Computed values

r²SCAN run on BaBS3 [P21/c], (021) surface finished: specific surface energy = 0.29 J/m2